Relaxed structures from a DFT study of C on Si's site near the interface of SiO2 on 4H-SiC(1-100)

They can include metastable forms and reference structures, such as a clean host or a free molecule. Learned potentials proposed many of the starting structures, and made any amorphous part.

A periodic cell (C81H4O69Si111, charge +1, net moment 1 μB), relaxed in r2SCAN:
265
Lattice="12.3112 0 0 0 10.0772 0 -0.1149 0.7693 25.09" pbc="T T T"
Si 7.626 5.168 0.182
Si 4.533 5.28 0.18
C 7.762 7.072 0.206
C 1.491 7.182 0.242
C 4.607 7.193 0.161
H 3.036 10.028 0.179
Si 10.751 5.144 0.348
Si 1.481 5.292 0.315
C 10.744 7.036 0.375
Si 6.098 2.692 1.14
Si 3.03 2.781 1.127
C 9.154 4.541 1.128
C 6.079 4.577 1.055
Si 3.057 7.762 1.133
Si 6.164 7.773 1.056
Si 9.185 2.697 1.226
Si 12.296 2.65 1.16
C 12.301 4.536 1.176
C 3.037 4.676 1.189
Si 9.214 7.758 1.2
Si 12.282 7.76 1.186
C 3.043 9.629 1.204
C 12.234 9.638 1.197
C 6.168 9.656 1.164
C 9.192 9.653 1.183
Si 1.498 0.193 2.043
Si 4.594 0.202 2.024
C 1.528 2.086 2.034
C 4.553 2.1 2.009
Si 7.665 0.189 2.092
Si 10.723 0.185 2.097
C 7.634 2.085 2.071
C 10.743 2.08 2.074
Si 3.045 5.248 2.95
Si 6.112 5.215 2.876
Si 9.179 5.21 2.914
Si 12.281 5.199 2.948
C 3.053 7.136 2.925
C 6.148 7.115 2.859
C 12.284 7.1 2.949
C 9.205 7.106 2.954
Si 1.511 2.703 3.816
Si 4.571 2.706 3.799
Si 7.651 2.703 3.829
Si 10.739 2.7 3.833
C 1.509 4.592 3.845
C 4.586 4.597 3.809
C 7.645 4.591 3.805
C 10.725 4.588 3.819
Si 1.512 7.744 3.826
Si 4.602 7.749 3.785
Si 7.662 7.733 3.815
Si 10.745 7.73 3.838
C 1.498 9.631 3.827
C 4.594 9.637 3.81
C 7.666 9.621 3.852
C 10.733 9.618 3.858
Si 3.046 0.179 4.699
Si 6.122 0.182 4.71
Si 9.2 0.178 4.736
Si 12.277 0.18 4.722
C 3.042 2.075 4.702
C 6.112 2.076 4.695
C 9.197 2.076 4.722
C 12.277 2.077 4.712
Si 1.5 5.22 5.615
Si 4.587 5.221 5.582
Si 7.657 5.221 5.586
Si 10.73 5.221 5.595
C 1.507 7.114 5.616
C 4.594 7.117 5.58
C 7.662 7.113 5.6
C 10.74 7.111 5.616
Si 3.038 2.696 6.467
Si 6.121 2.697 6.458
Si 9.202 2.701 6.492
Si 12.267 2.7 6.479
C 3.048 4.587 6.496
C 6.118 4.585 6.468
C 9.2 4.591 6.491
C 12.26 4.589 6.499
Si 3.055 7.734 6.483
Si 6.127 7.738 6.481
Si 9.201 7.739 6.495
Si 12.273 7.736 6.502
C 3.042 9.621 6.486
C 6.126 9.625 6.49
C 9.205 9.627 6.512
C 12.273 9.623 6.504
C 4.584 2.066 7.326
C 1.487 2.068 7.353
C 7.658 2.075 7.361
C 10.742 2.084 7.402
Si 4.583 10.247 7.358
Si 1.5 10.251 7.373
Si 7.664 10.258 7.378
Si 10.743 10.261 7.397
Si 6.125 5.215 8.232
Si 3.05 5.21 8.276
Si 9.201 5.224 8.269
Si 12.246 5.217 8.276
C 3.056 7.104 8.281
C 6.135 7.106 8.264
C 9.202 7.117 8.282
C 12.263 7.108 8.297
Si 1.474 2.678 9.113
Si 4.589 2.687 9.071
Si 7.657 2.702 9.125
C 1.478 4.572 9.137
C 7.653 4.59 9.111
Si 1.504 7.729 9.146
C 4.592 9.593 9.136
Si 10.738 2.708 9.186
C 4.606 4.581 9.16
C 10.721 4.602 9.231
Si 4.612 7.715 9.158
Si 7.666 7.746 9.163
Si 10.721 7.745 9.189
C 1.489 9.609 9.164
C 7.67 9.629 9.159
C 10.747 9.633 9.184
C 3.041 1.99 9.879
C 6.099 2.06 9.963
C 9.187 2.078 10.033
Si 3.052 10.183 10.009
Si 6.118 10.255 10.008
C -0.027 2.093 10.107
Si -0.035 10.266 10.084
Si 9.207 10.271 10.054
Si 1.463 5.223 10.903
Si 7.646 5.236 10.854
C 1.504 7.109 10.941
Si 4.668 5.204 10.984
Si 10.708 5.26 11.036
C 4.645 7.096 10.985
C 7.666 7.136 10.957
C 10.706 7.15 11.014
C 3.038 4.483 11.498
Si 3.017 2.636 11.555
Si 6.06 2.678 11.705
Si 9.198 2.686 11.803
C 9.115 4.566 11.805
Si 3.074 7.659 11.773
Si -0.04 7.78 11.806
C 3.065 9.539 11.843
C 6.116 9.684 11.789
C 9.211 9.694 11.847
Si -0.032 2.74 11.917
C 6.208 4.542 11.859
Si 6.167 7.807 11.865
Si 9.163 7.82 11.891
C -0.028 9.632 11.888
C -0.029 4.645 11.952
C 1.59 2.052 12.632
C 4.484 2.135 12.591
C 7.59 2.117 12.634
C 10.725 2.087 12.726
Si 1.548 10.223 12.707
Si 4.58 10.299 12.697
Si 7.641 10.334 12.682
Si 10.748 10.29 12.803
O 8.678 4.946 13.18
O 3.196 6.721 13.283
O -0.01 7.127 13.322
Si 7.13 4.436 13.529
O 6.377 7.51 13.496
O 8.97 7.568 13.525
Si 0.114 5.537 13.588
H 10.665 2.483 13.75
C 2.881 5.587 13.79
O 2.063 2.614 13.922
O 7.297 2.826 13.889
Si 3.674 2.948 14.036
O 3.797 4.708 14.066
H 4.619 9.876 14.114
O 1.692 5.313 14.171
O 1.701 9.744 14.243
O 7.611 9.74 14.202
Si 7.661 8.114 14.359
O 10.824 9.809 14.369
O 6.478 5.068 14.831
O 11.529 5.105 14.833
O 4.27 2.442 15.407
O 2.826 7.78 15.714
Si 1.759 9.022 15.685
O 7.666 7.844 15.948
Si 11.199 9.433 15.908
O 0.242 8.521 15.983
Si 11.396 4.735 16.412
Si 6.146 5.223 16.403
O 11.059 3.157 16.484
O 5.125 6.485 16.477
O 9.965 8.729 16.643
O 11.576 0.669 16.75
O 2.286 10.134 16.747
Si 4.02 7.596 16.83
Si 4.227 2.987 16.93
O 5.518 3.909 17.114
O 2.974 3.994 17.074
O 7.559 5.302 17.108
O 10.203 5.542 17.107
O 4.646 9.103 17.058
O 0.5 5.005 17.175
Si 8.51 8.389 17.266
Si 11.753 2.069 17.466
O 0.994 2.479 17.685
Si 3.607 10.214 17.7
O 4.177 1.648 17.831
Si 1.571 3.986 17.861
Si 8.848 5.573 18
O 7.766 9.668 17.976
O 3.259 7.195 18.204
O 8.669 7.169 18.359
O 11.096 2.143 18.926
O 8.891 4.389 19.119
O 3.237 9.679 19.182
O 1.868 4.346 19.396
Si 8.021 10.237 19.513
Si 3.347 8.093 19.559
O 9.596 9.826 19.624
O 7.892 1.821 19.775
O 4.824 7.824 20.142
Si 8.568 3.28 20.302
O 11.692 8.186 20.345
Si 11.303 2.183 20.536
O 2.082 7.694 20.45
O 7.019 9.35 20.487
Si 10.674 9.402 20.752
Si 1.233 4.362 20.886
O 0.218 3.111 21.015
O 0.428 5.769 21.036
O 11.541 0.667 21.063
O 9.922 2.828 21.07
Si 0.619 7.38 21.061
Si 6.117 8.096 21.075
O 6.938 6.7 21.228
O 7.791 4.21 21.415
O 9.674 9 21.948
O 2.458 4.152 21.951
Si 7.803 5.671 22.154
O 9.244 6.446 22.344
O 5.493 8.346 22.538
O 0.618 7.905 22.575
Si 9.378 7.908 23.07
O 2.935 8.962 23.117
Si 2.753 4.509 23.501
Si 4.471 8.931 23.621
O 7.312 5.48 23.704
Si 1.405 8.794 23.65
O 0.77 10.308 23.691
O 4.957 10.498 23.746
O 4.101 5.42 23.761
O 7.642 0.899 23.861
O 10.492 0.872 23.893
O 1.461 5.419 23.907
O 8 8.251 23.907
H 10.693 5.496 24.028
O 10.655 8.135 24.049
Si 11.981 1.038 24.567
Si 6.168 1.119 24.557
Si 9.066 1.205 24.602
O 2.863 3.258 24.572
O -0.094 2.658 24.77
O 5.958 2.729 24.75
O 9.076 2.828 24.815

A periodic cell (C81H4O69Si111, charge -2), relaxed in r2SCAN:
265
Lattice="12.3112 0 0 0 10.0772 0 -0.1149 0.7693 25.09" pbc="T T T"
Si 7.62 5.159 0.192
Si 4.522 5.266 0.187
C 7.758 7.056 0.205
C 1.487 7.174 0.24
C 4.604 7.182 0.154
H 3.024 10.027 0.177
Si 1.467 5.283 0.332
Si 10.736 5.129 0.358
C 10.741 7.024 0.374
C 6.065 4.565 1.045
Si 3.015 2.774 1.144
C 9.142 4.53 1.129
Si 3.055 7.756 1.14
Si 6.164 7.762 1.063
Si 12.277 2.641 1.175
Si 6.082 2.684 1.151
Si 9.173 2.69 1.244
C 12.287 4.524 1.177
C 3.025 4.665 1.185
Si 9.21 7.746 1.204
Si 12.276 7.751 1.196
C 3.033 9.625 1.199
C 6.159 9.646 1.163
C 9.182 9.643 1.184
C 12.223 9.628 1.198
Si 4.583 0.193 2.034
C 1.511 2.08 2.045
C 4.537 2.092 2.018
Si 1.488 0.186 2.055
Si 7.653 0.182 2.103
Si 10.712 0.174 2.111
C 7.617 2.08 2.083
C 10.727 2.07 2.087
Si 6.115 5.216 2.871
Si 9.165 5.206 2.917
C 3.056 7.129 2.916
C 6.151 7.11 2.85
C 9.209 7.098 2.947
C 12.287 7.092 2.944
Si 3.038 5.245 2.952
Si 12.28 5.196 2.955
Si 1.497 2.702 3.84
Si 4.555 2.703 3.817
C 1.505 4.588 3.843
C 4.582 4.594 3.806
C 7.634 4.585 3.805
C 10.719 4.584 3.822
Si 1.515 7.739 3.829
Si 4.602 7.747 3.786
Si 7.664 7.727 3.813
Si 10.747 7.725 3.84
C 1.492 9.626 3.826
C 4.586 9.632 3.808
Si 7.634 2.702 3.854
Si 10.723 2.697 3.853
C 7.659 9.615 3.852
C 10.727 9.611 3.86
Si 3.042 0.175 4.708
Si 6.111 0.18 4.719
Si 9.195 0.174 4.744
Si 12.268 0.177 4.732
C 3.026 2.07 4.712
C 6.089 2.071 4.706
C 9.18 2.069 4.73
C 12.259 2.073 4.722
Si 1.5 5.208 5.623
Si 4.585 5.219 5.591
Si 7.651 5.208 5.594
Si 10.732 5.217 5.607
C 1.515 7.105 5.606
C 4.603 7.112 5.569
C 7.67 7.104 5.588
C 10.749 7.106 5.609
Si 3.019 2.699 6.481
Si 6.107 2.697 6.474
Si 9.184 2.7 6.5
Si 12.259 2.7 6.494
C 3.049 4.586 6.5
C 6.111 4.581 6.479
C 9.197 4.586 6.49
C 12.261 4.585 6.506
Si -0.028 7.734 6.502
Si 3.061 7.734 6.481
Si 6.137 7.737 6.477
Si 9.206 7.738 6.493
C 3.043 9.621 6.485
C 6.123 9.624 6.489
C 9.205 9.623 6.51
C 12.276 9.621 6.503
C 4.565 2.07 7.346
C 1.475 2.065 7.372
C 7.642 2.068 7.371
C 10.727 2.08 7.409
Si 1.503 10.246 7.382
Si 7.664 10.249 7.38
Si 4.578 10.251 7.364
Si 10.74 10.258 7.398
Si 6.111 5.217 8.246
C 6.147 7.106 8.249
Si 3.06 5.217 8.28
Si 9.21 5.224 8.263
Si 12.255 5.218 8.283
C -0.034 7.106 8.287
C 3.07 7.108 8.268
C 9.216 7.113 8.272
Si 1.47 2.681 9.134
Si 4.575 2.694 9.099
Si 7.648 2.699 9.132
C 7.653 4.588 9.109
Si 1.517 7.738 9.139
Si 4.626 7.725 9.144
Si 7.677 7.745 9.15
C 4.594 9.607 9.139
Si 10.735 2.707 9.195
C 1.494 4.572 9.151
C 4.595 4.579 9.195
C 10.722 4.596 9.222
Si 10.737 7.743 9.18
C 1.503 9.618 9.169
C 7.678 9.625 9.159
C 10.755 9.63 9.182
C 3.029 2.034 9.933
C 6.094 2.058 9.97
C 9.179 2.075 10.035
Si 3.055 10.201 10.038
Si 6.129 10.254 10.01
C -0.034 2.085 10.117
Si -0.023 10.26 10.087
Si 9.211 10.27 10.052
Si 7.648 5.231 10.85
Si 1.47 5.229 10.896
C 1.518 7.112 10.916
C 4.675 7.099 10.937
C 7.686 7.13 10.946
Si 4.646 5.21 11.006
Si 10.71 5.248 11.022
C 10.72 7.141 11.002
Si 3.011 2.7 11.615
Si 6.05 2.671 11.708
Si 9.197 2.68 11.801
C 3 4.627 11.81
C 9.115 4.559 11.798
Si 3.108 7.601 11.796
Si -0.017 7.759 11.798
Si 6.176 7.799 11.839
C 3.083 9.509 11.846
C 6.134 9.671 11.788
C 9.227 9.685 11.846
Si -0.028 2.739 11.921
C 6.209 4.542 11.862
C -0.049 4.633 11.905
Si 9.186 7.811 11.873
C -0.017 9.617 11.888
C 4.493 2.1 12.589
C 7.59 2.108 12.634
C 1.596 2.033 12.656
C 10.724 2.078 12.726
Si 1.565 10.209 12.68
Si 4.589 10.279 12.68
Si 7.65 10.326 12.668
Si 10.765 10.28 12.787
O 8.686 4.936 13.181
O 3.272 6.64 13.182
C 2.95 5.262 13.253
O 0.014 7.094 13.306
Si 7.133 4.434 13.514
Si 0.213 5.491 13.538
O 6.404 7.496 13.479
O 9.001 7.558 13.518
H 10.663 2.469 13.751
O 7.297 2.826 13.895
O 2.105 2.494 13.972
O 1.75 5.173 13.956
Si 3.719 2.9 14.053
O 3.873 4.566 14.067
H 4.652 9.869 14.104
O 1.695 9.729 14.229
O 7.639 9.727 14.199
Si 7.683 8.1 14.329
O 10.845 9.82 14.374
O 6.548 5.084 14.844
O 11.612 5.09 14.814
O 4.282 2.326 15.43
O 2.84 7.768 15.7
Si 1.778 9.004 15.653
O 7.692 7.821 15.93
Si 11.224 9.422 15.894
O 0.263 8.512 15.995
Si 11.439 4.717 16.368
Si 6.153 5.196 16.391
O 11.096 3.136 16.464
O 5.146 6.462 16.51
O 9.991 8.715 16.639
O 2.303 10.116 16.731
O 11.581 0.643 16.78
Si 4.019 7.561 16.805
Si 4.245 2.932 16.915
O 2.998 3.939 17.11
O 5.532 3.867 17.085
O 10.213 5.499 17.062
O 4.655 9.064 17.071
O 0.51 4.975 17.202
O 7.542 5.275 17.158
Si 8.534 8.364 17.237
Si 11.764 2.054 17.464
O 1.001 2.451 17.726
Si 3.615 10.187 17.686
O 4.202 1.612 17.86
Si 1.59 3.958 17.871
Si 8.874 5.548 17.974
O 7.786 9.639 17.965
O 3.251 7.163 18.186
O 8.714 7.147 18.337
O 11.083 2.145 18.92
O 8.937 4.372 19.112
O 3.224 9.65 19.17
O 1.878 4.333 19.41
Si 3.347 8.064 19.533
Si 8.028 10.217 19.497
O 9.604 9.816 19.623
O 7.901 1.806 19.757
O 4.828 7.804 20.115
Si 8.578 3.27 20.289
O 11.706 8.177 20.334
O 2.093 7.661 20.444
Si 11.301 2.172 20.526
O 7.02 9.336 20.472
Si 10.683 9.388 20.749
Si 1.232 4.352 20.891
O 11.552 0.656 21.046
O 0.21 3.104 21.011
O 0.422 5.759 21.037
O 9.918 2.804 21.074
Si 0.629 7.37 21.061
Si 6.109 8.084 21.064
O 6.928 6.688 21.219
O 7.791 4.205 21.391
O 9.687 8.981 21.94
O 2.444 4.14 21.965
Si 7.797 5.663 22.153
O 9.239 6.44 22.317
O 5.468 8.343 22.514
O 0.627 7.908 22.566
Si 9.376 7.895 23.071
O 2.929 8.969 23.118
Si 2.734 4.506 23.52
Si 4.467 8.923 23.627
O 7.306 5.47 23.692
Si 1.401 8.79 23.664
O 0.751 10.3 23.686
O 4.963 10.489 23.733
O 4.082 5.42 23.752
O 7.636 0.896 23.858
O 10.479 0.865 23.89
O 1.441 5.417 23.91
O 7.994 8.243 23.887
H 10.67 5.501 24.029
O 10.656 8.115 24.042
Si 11.966 1.028 24.582
Si 6.163 1.108 24.57
Si 9.056 1.196 24.618
O 2.846 3.25 24.578
O -0.109 2.647 24.776
O 5.947 2.717 24.755
O 9.063 2.818 24.827

A periodic cell (C81H4O69Si111, charge -1, net moment 1 μB), relaxed in r2SCAN:
265
Lattice="12.3112 0 0 0 10.0772 0 -0.1149 0.7693 25.09" pbc="T T T"
Si 7.616 5.162 0.179
Si 4.518 5.278 0.185
C 7.753 7.069 0.202
C 1.475 7.175 0.241
C 4.593 7.19 0.161
H 3.018 10.025 0.181
Si 1.466 5.284 0.317
Si 10.735 5.137 0.358
C 10.732 7.03 0.382
Si 6.081 2.689 1.144
Si 3.014 2.777 1.131
C 9.137 4.536 1.133
C 6.066 4.574 1.051
Si 3.041 7.758 1.137
Si 6.151 7.77 1.058
Si 12.281 2.643 1.165
Si 9.168 2.692 1.234
C 12.287 4.529 1.178
C 3.021 4.672 1.19
Si 9.2 7.753 1.205
Si 12.269 7.753 1.196
C 3.026 9.625 1.204
C 9.175 9.648 1.187
C 12.219 9.631 1.2
C 6.151 9.652 1.166
Si 4.575 0.199 2.032
C 1.513 2.081 2.036
C 4.537 2.098 2.011
Si 1.483 0.188 2.052
Si 7.646 0.185 2.1
Si 10.707 0.18 2.105
C 7.615 2.082 2.072
C 10.727 2.075 2.076
Si 6.093 5.213 2.881
Si 9.16 5.206 2.924
C 3.034 7.133 2.923
C 6.13 7.112 2.856
Si 3.026 5.245 2.956
Si 12.264 5.194 2.957
C 9.187 7.103 2.954
C 12.268 7.095 2.952
Si 1.494 2.7 3.825
Si 4.55 2.704 3.808
Si 7.627 2.7 3.836
Si 10.721 2.696 3.842
C 1.492 4.589 3.847
C 4.567 4.595 3.809
C 7.622 4.588 3.807
C 10.707 4.584 3.82
Si 1.494 7.74 3.836
Si 4.583 7.747 3.792
Si 7.642 7.73 3.822
Si 10.727 7.725 3.847
C 1.48 9.629 3.829
C 4.574 9.635 3.811
C 7.644 9.618 3.853
C 10.715 9.615 3.86
Si 3.026 0.177 4.713
Si 6.099 0.18 4.723
Si 9.179 0.175 4.743
Si 12.259 0.177 4.734
C 3.023 2.074 4.706
C 6.088 2.075 4.7
C 9.174 2.072 4.714
C 12.261 2.075 4.713
Si 1.481 5.218 5.627
Si 4.562 5.22 5.594
Si 7.628 5.219 5.598
Si 10.709 5.217 5.606
C 1.487 7.113 5.615
C 4.572 7.117 5.576
C 7.638 7.111 5.596
C 10.719 7.108 5.615
Si 3.015 2.696 6.486
Si 6.09 2.696 6.477
Si 9.174 2.697 6.491
Si 12.25 2.696 6.494
C 3.027 4.588 6.5
C 6.088 4.585 6.478
C 9.172 4.587 6.483
C 12.241 4.587 6.501
Si 3.034 7.734 6.496
Si 6.103 7.737 6.489
Si 9.177 7.735 6.502
Si 12.253 7.734 6.514
C 3.02 9.622 6.488
C 6.099 9.625 6.492
C 9.181 9.623 6.508
C 12.255 9.622 6.505
C 4.554 2.07 7.346
C 1.472 2.07 7.366
C 7.632 2.072 7.357
C 10.71 2.078 7.377
Si 1.482 10.254 7.395
Si 4.556 10.252 7.38
Si 7.639 10.255 7.387
Si 10.719 10.257 7.403
Si 3.025 5.212 8.297
Si 6.082 5.215 8.258
Si 9.171 5.22 8.27
Si 12.231 5.214 8.292
C 3.035 7.108 8.276
C 6.109 7.109 8.256
C 9.176 7.113 8.274
C 12.244 7.109 8.291
Si 4.546 2.693 9.117
Si 7.624 2.697 9.133
C 1.463 4.57 9.148
C 7.622 4.586 9.106
C 4.558 9.608 9.144
Si 1.457 2.677 9.151
Si 10.704 2.704 9.165
C 4.566 4.584 9.194
C 10.687 4.597 9.206
Si 1.486 7.737 9.162
Si 4.588 7.725 9.17
Si 7.64 7.74 9.168
Si 10.7 7.737 9.194
C 1.475 9.623 9.172
C 7.644 9.624 9.156
C 10.721 9.623 9.175
C 3.017 2.051 9.971
C 6.076 2.059 9.965
C 9.159 2.072 10.015
Si 6.09 10.255 10.019
C 12.224 2.084 10.055
Si 3.026 10.216 10.067
Si 9.186 10.264 10.054
Si 12.252 10.261 10.095
Si 1.444 5.219 10.91
Si 7.612 5.224 10.86
C 1.482 7.107 10.917
Si 4.61 5.207 11.028
Si 10.682 5.242 11.026
C 4.638 7.098 10.951
C 7.647 7.125 10.95
C 10.683 7.133 11.001
Si 2.964 2.683 11.727
Si 6.022 2.663 11.725
Si 9.173 2.673 11.793
C 2.973 4.616 11.809
C 9.085 4.554 11.791
Si 3.066 7.608 11.819
Si -0.049 7.747 11.812
C 6.096 9.67 11.789
C 9.191 9.68 11.84
Si 12.243 2.712 11.882
C 6.181 4.535 11.861
C 12.228 4.614 11.889
Si 6.14 7.797 11.858
Si 9.151 7.807 11.877
C 3.049 9.516 11.851
C 12.252 9.598 11.882
C 1.474 1.954 12.468
C 4.491 2.106 12.625
C 7.576 2.104 12.615
C 10.691 2.065 12.704
Si 1.529 10.227 12.704
Si 4.546 10.296 12.706
Si 7.619 10.325 12.67
Si 10.742 10.27 12.796
O 8.652 4.951 13.163
O 3.213 6.649 13.183
C 2.94 5.234 13.256
O -0.012 7.058 13.3
Si 7.108 4.422 13.53
Si 0.203 5.456 13.544
O 6.38 7.495 13.489
O 8.97 7.563 13.515
H 10.661 2.475 13.723
O 7.325 2.816 13.875
O 1.734 5.117 13.944
O 3.895 4.601 14.024
H 4.612 9.835 14.112
Si 3.815 2.904 14.203
O 1.656 9.602 14.195
O 7.606 9.733 14.193
Si 7.659 8.107 14.341
O 10.837 9.793 14.371
O 2.37 2.371 14.527
O 11.598 5.086 14.822
O 6.496 5.037 14.857
O 4.824 2.593 15.427
O 2.867 7.723 15.717
Si 1.797 8.959 15.65
O 7.694 7.85 15.937
Si 11.248 9.412 15.898
O 0.274 8.487 16.019
Si 11.535 4.721 16.389
Si 6.245 5.201 16.44
O 11.156 3.15 16.487
O 5.234 6.47 16.549
O 10.001 8.732 16.649
O 11.621 0.648 16.749
O 2.348 10.089 16.693
Si 4.068 7.542 16.806
Si 4.46 2.977 16.941
O 7.744 5.282 16.981
O 4.705 9.047 17.034
O 3.14 3.898 17.099
O 0.657 4.95 17.131
O 10.382 5.532 17.176
Si 8.546 8.375 17.245
O 5.668 3.973 17.346
Si 11.842 2.048 17.447
Si 3.674 10.188 17.624
O 1.08 2.427 17.717
O 4.314 1.589 17.772
Si 1.713 3.918 17.815
Si 8.964 5.561 17.957
O 7.795 9.643 17.984
O 3.307 7.164 18.2
O 8.724 7.148 18.335
O 11.151 2.118 18.906
O 8.927 4.389 19.102
O 3.285 9.68 19.125
O 1.952 4.311 19.372
Si 3.38 8.104 19.517
Si 8.044 10.231 19.505
O 9.62 9.833 19.635
O 7.918 1.818 19.768
O 4.842 7.838 20.152
Si 8.604 3.282 20.275
O 11.718 8.191 20.336
O 2.114 7.737 20.434
Si 11.343 2.183 20.506
O 7.047 9.354 20.502
Si 1.283 4.355 20.834
Si 10.704 9.408 20.75
O 9.959 2.827 21.042
O 0.251 3.119 20.993
O 0.487 5.771 20.983
Si 0.658 7.385 21.03
O 11.569 0.672 21.068
Si 6.131 8.104 21.078
O 6.949 6.705 21.241
O 7.828 4.21 21.402
O 2.475 4.153 21.947
O 9.709 8.995 21.951
Si 7.82 5.666 22.147
O 9.259 6.445 22.343
O 5.501 8.353 22.546
O 0.635 7.884 22.558
Si 9.393 7.907 23.069
O 2.927 8.964 23.124
Si 2.743 4.506 23.498
Si 1.394 8.781 23.647
Si 4.465 8.927 23.622
O 7.324 5.471 23.697
O 0.749 10.292 23.69
O 4.943 10.498 23.748
O 4.09 5.421 23.764
O 7.626 0.896 23.866
O 10.474 0.865 23.899
O 1.449 5.412 23.907
O 8.013 8.25 23.904
H 10.674 5.491 24.038
O 10.666 8.126 24.056
Si 11.966 1.027 24.572
Si 6.152 1.116 24.564
Si 9.05 1.2 24.611
O 2.852 3.257 24.572
O -0.108 2.647 24.772
O 5.942 2.727 24.751
O 9.06 2.823 24.82
